Simulation summary

CoRuVSi3 (space group R3m, rhombohedral) (at 12 GPa) was studied in WC, where its DOS within ~0.2 eV of E_F equals 0.656 states/eV per atom.